- CsCd(NO$_{2}$)$_{3}$ (cesium cadmium nitrite) (R3, #146): r²SCAN Froehlich coupling parameter of the electron polaron 16.6, hole–LO-phonon Fröhlich coupling α$_{h}$ 6.66, mean polar LO phonon energy 28 meV
- CaCo$_{2}$La$_{3}$O$_{8}$ (Cm, #8): r²SCAN+U and HSE06 (remark: signs depend on the cell's orientation) piezoelectric coefficient d$_{11}$ 2.2 pC/N, piezoelectric coefficient d$_{12}$ -1.0 pC/N, piezoelectric coefficient d$_{13}$ -1.0 pC/N, piezoelectric coefficient d$_{15}$ 1.2 pC/N, piezoelectric coefficient d$_{24}$ -2.0 pC/N, piezoelectric coefficient d$_{26}$ 1.8 pC/N
- SrSnO$_{3}$ (strontium stannate) (R$\bar{3}$, #148): r²SCAN max. polar LO freq. 624 1/cm
- NiAl2O4 (Imma): r²SCAN+U and HSE06 max. polar LO freq. 870 1/cm
- BaS$_{4}$Sc$_{2}$ (Pnma, #62), CB electrons: r²SCAN+SOC (S²σ/τ)_max at T = 300 K 4.1 ×10¹⁰ W/(m K² s), (S²σ/τ)_max at T = 600 K 10 ×10¹⁰ W/(m K² s), (S²σ/τ)_max at T = 900 K 17 ×10¹⁰ W/(m K² s)
- AlCoFe$_{2}$ (Immm, #71): GGA-PBEsol plasma frequency of the majority-spin carriers 4.1 eV, majority-spin electronic density of states N_↑(E$_{F}$) 0.33 per eV per atom, majority-spin electron–phonon coupling constant λ 0.21, λ$_{tr}$ (majority spin) 0.22, spin-resolved plasma frequency (minority channel) 2.4 eV, minority-spin DOS at E$_{F}$ 0.31 per eV per atom
- Ba$_{2}$NiO$_{8}$P$_{2}$ (P2$_{1}$/c, #14): HSE06 clamped-ion dielectric permittivity ε(∞) 2.84, refr. index 1.68, birefringence magnitude 0.022, normal-incidence reflectance below the band gap 0.065, electronic polarizability 17.2 Å³ per formula unit
- PbYCuS3 (Pnma): r²SCAN mean phonon frequency ⟨ω⟩ for Pb atoms 48 1/cm, mean phonon frequency ⟨ω⟩ for Y atoms 145 1/cm, mean phonon frequency ⟨ω⟩ for Cu atoms 115 1/cm, mean phonon frequency ⟨ω⟩ for S atoms 221 1/cm